DFT results

At the rev-vdW-DF2 level, surface-bound atomic oxygen on platinum (111) (least tightly bound of 2 adsorbed O per cell (4.2 per nm²), on its energetically most favorable site, with the others kept on the surface) shows an O z-coordinate relative to the top atoms of the clean slab (positive towards vacuum) of 1.20 Å, a d_min(O–Pt) of 2.03 Å, a distance d_O–O to the nearest neighbouring O of the overlayer of 2.96 Å and a net charge on oxygen (Bader partitioning) of -0.65 e.
At the rev-vdW-DF2 level, O* on Si-terminated PtSi(011) (axes b < a < c, the most weakly bound atom of an adsorbed layer of 5.1 O atoms/nm² (4 per cell), with the others left on the surface, most stable site) (remark: the layer reconstructs the surface, and other reconstructions may be lower) shows an O z-coordinate relative to the top atoms of the clean slab (positive towards vacuum) of 1.55 Å, a d_min(O–Si) of 1.67 Å, a distance d_O–O to the nearest neighbouring O of the overlayer of 2.87 Å and a net charge on oxygen (Bader partitioning) of -1.56 e.
According to rev-vdW-DF2, the TS geometry for migration of atomic oxygen into the NbSi₂(101̄2) surface terminated by Si (weakest-bound O_ads of 10 per cell (9.8 atoms nm⁻²), between its minimum-energy sites on the surface and in the first 2.15 Å below, coadsorbates staying on the surface) (remark: the layer reconstructs the surface, and other reconstructions may be lower; the saddle leads to a state with another adatom moved) has an O z-coordinate relative to the top atoms of the clean slab (positive towards vacuum) of -0.81 Å, a d_min(O–Si) of 1.60 Å, a d_min(O–Nb) of 2.22 Å, a distance d_O–O to the nearest neighbouring O of the overlayer of 2.73 Å and a net charge on oxygen (Bader partitioning) of -1.50 e.
At the rev-vdW-DF2 level, the TS geometry for migration of atomic oxygen into the ScSi(010) surface terminated by Sc (axes c < a < b, the most weakly bound atom of an adsorbed layer of 5.2 O atoms/nm² (3 per cell), with the others left on the surface, between its most stable site on the surface and that up to 2.15 Å deep) shows an O z-coordinate relative to the top atoms of the clean slab (positive towards vacuum) of -0.23 Å, a d_min(O–Sc) of 2.05 Å, a d_min(O–Si) of 2.06 Å, a distance d_O–O to the nearest neighbouring O of the overlayer of 2.68 Å and a net charge on oxygen (Bader partitioning) of -1.47 e.